DFT results

monoclinic zirconia, complex of a chlorine atom occupying an oxygen lattice site and a silicon atom occupying a zirconium lattice site, charge 0, spin 1/2, on the O site with 3 Zr at a mean 2.09 Å, about C1 symmetry, nucleus: Zr with 7 O at 2.05 to 2.31 Å, 3.3 Å from the atom with the most spin by r²SCAN on HSE06 geometries (remark: hardly checked against measurements for such a metal; this charge is never the stable one; much of the isotropic part may be the PAW potential's error; the isotropic part is numerically unsure by about 3 MHz; the orbital term is left out, and may be large; the isotropic part lacks core polarization; in a test radical the isotropic part was over 25% off the all-electron value) -> isotropic component of the ⁹¹Zr hyperfine tensor 9.13 MHz
bare monoclinic HfO2(-111), Hf atom (bonded to 4 I, and to 2 O of the surface) of intact adsorbed HfI4, coverage 0.76 per nm² by r²SCAN on r²SCAN+rVV10 geometries -> Bader charge on Hf in the ground state 2.26 e, Bader charge of Hf with the core hole (hole charge included) 2.12 e, adsorbate Bader electron gain in the core-hole state (overstates charge transfer) 0.38